| formula | symmetry | system | theory | remark | result |
|---|---|---|---|---|---|
| Ta6WMo5 | #12 | Hf-for-Mo substitution (Hf_{Mo}) (site 3 of 3), 1 in every 10 substituted | HSE12s | - | near-Fermi-level density of states (DOS, window half-width ≈ 0.4 eV) 0.675 states/eV per atom |
| CuCd2InSe4 | Cm | (010) surface, 4.2 Å film | DFT (PBEsol) | - | E_vac − E_CBM 3.89 eV |
| IrGe2 | #225 | Sb-for-Ge substitution (Sb_{Ge}), 1 in every 16 substituted | HSE06 hybrid DFT | - | near-Fermi-level density of states (DOS, window half-width ≈ 0.4 eV) 0.352 states/eV per atom |
| TaNb2(001) surface | #139 | film 4.9 angstroms in thickness | rev-vdW-DF2 | - | WF 3.81 eV |
| Mg5Rh4Ga2(001) surface | #2 | film 14.9 angstroms in thickness | HISS | doubtful: it includes the strain energy of another functional's geometry | surface energy σ 1.74 J m⁻² |
| LiLa2O3H(010) surface | #71 | film 7.5 angstroms in thickness | HSE06 hybrid DFT | - | E_vac − E_VBM 5.06 eV |
| Ga2AlSb3 | #25 | neutral Ga antisite on the Sb site (Ga_{Sb}) (site 1 of 4), 24-site supercell | SOGGA11 | doubtful | total magnetization of the cell 0.264 Bohr magnetons; maximum local spin moment 0.032 Bohr magnetons |
| MnIr3 | P-6m2 | Mo substituting for Mn, 1 in 9 | DFT (PBEsol) | - | near-Fermi-level density of states (DOS, window half-width ≈ 0.4 eV) 0.921 states/eV per atom |